Computed values

La₃OSn in #12
functional: r2SCAN+rVV10
ε″ (interband, 3 eV): 9.1
ε″ (interband, 5 eV): 5.7

AsP₃Se₂Y₆ in #12
functional: r²SCAN
mean atoms-in-molecules (AIM) charge on Y: 1.81 e
mean atoms-in-molecules (AIM) charge on As: -1.89 e
mean atoms-in-molecules (AIM) charge on P: -2.00 e
mean atoms-in-molecules (AIM) charge on Se: -1.50 e

cadmium dolomite (C₂CdMgO₆)
functional: r²SCAN
VB1–VB2 splitting: 0.02 eV

Tl2ZnCl2F2 in C2/m
functional: HSE06
calculated direct gap Eg^dir: 4.56 eV
calculated fundamental gap including spin–orbit effects: 4.30 eV
calculated SOC-corrected minimum direct gap: 4.41 eV